Computed values

gaseous SiHCl, name: chlorosilylene / G0W0@ωB97X-D3(BJ)//ωB97X-D3(BJ) (remark: not checked against measurements) / binding energy of occupied level 5 (counted from the highest, with levels of like energy grouped): 25.5 eV